| compound | symmetry | system | functional | remark | result |
|---|---|---|---|---|---|
| CGe₄Sn | I4̄m2 | - | PET-OMAD-S (machine-learned potential) | - | volume per atom 20.3 Å3/atom |
| RbKZn2P2 | P-3m1 | (11-20) surface, 6.1 Å film | r2SCAN+rVV10 | - | CBM depth below vacuum 2.58 eV |
| Al₅NbTiW | P4/mmm | Ga_Al (next to 6 Al, 2 Nb, 2 Ti and 2 W), 1 in 20 | DFT (r2SCAN) | - | a-axis length 3.916 Å; unit cell dimension c 8.226 Å; avg. dopant–NN distance (12 neighbors) 2.817 Å; lattice volume change on a per-atom basis -0.124 % |
| BaSi₂Zn₆ | P4/mmm | Ag_Zn (12-fold site), 1 in 24 | r2SCAN+D4 | doubtful | N(E) within ~0.4 eV of E_F 0.227 states/eV per atom |
| AgCu₄Dy | I4̄m2 | - | DFT (r2SCAN) | - | volume per atom 14.9 Å3/atom |
| NiTi₂ (0 0 1) surface | I4/mmm | 14.4 Å film | DFT (r2SCAN) | - | ⟨d_NN⟩ 2.605 Å; vertical distance between the film's topmost and bottommost nuclei 12.78 Å; shortest interatomic distance d_min 2.597 Å |
| Al₇Co₂Fe₂ (0 1 0) surface | C2/m | 11.1 Å film | DFT (r2SCAN) | doubtful | E_surf 2.07 J/m² |
| CaMnRuSi₂ (1 0 0) surface | I4̄m2 | 4.0 Å film | hybrid DFT (HSE06) | - | total magnetic moment per atom 0.85 μ_B/atom |
| P₃Sr | C2/m | As_P (site 2 of 4), 1 in 24 | hybrid DFT (HSE06) | - | substitution energy 0.21 eV |
| GeSSe₉Sn₄ | Cm | free-standing 2D crystal, 1 layer | optB88-vdW | doubtful | CBM depth below vacuum 5.53 eV |
| AlGeTa₆ | Pm3̄ | In_Ge, 1 in 4 | DFT (PBEsol) | - | N(E) within ~0.4 eV of E_F 1.054 states/eV per atom |
| Co₄HfZn₈ | C2/m | Co_Zn⁰ (12-fold site), 26-atom cell | DFT (PBEsol) | - | N(E) within ~0.4 eV of E_F 0.755 states/eV per atom; spin polarisation in the vicinity of the Fermi level -34.94 %; total magnetic moment per cell 7.89 Bohr magnetons; maximum site-projected spin moment 0.991 Bohr magnetons |